formula; case; method; remark; result
the gas-phase dissociative electron attachment e⁻ + Co(CO)(NO)(PF3) → Co(CO)(NO)⁻ + PF3; -; r2SCAN-D4//ωB97X-D3(BJ); not checked against measurements; thermodynamic threshold energy at 0 K 0.12 eV
isolated neutral N–Ti atom pair; lowest-lying state found, classical elastic scattering, repulsive part of the interaction, vs. relative kinetic energy; scalar-relativistic CCSD(T); not checked against measurements; "diffusion cross-section Q⁽¹⁾ at E = 100 eV 1.94 Å²; diffusion cross-section Q⁽¹⁾ at E = 300 eV 1.16 Å²; diffusion cross-section Q⁽¹⁾ at E = 1000 eV 0.527 Å²; diffusion cross-section Q⁽¹⁾ at E = 3000 eV 0.211 Å²"